Calculated properties

monoclinic PbTi2VO7 (space group P21/m) by r2SCAN -> largest spin moment on one atom 1.040 μB
O3-type NaCrS2 (space group R-3m) by HSE06 -> largest spin moment on one atom 3.044 μB; vs measured: ordered moment = 2.48 μB (for Cr, powder neutron diffraction)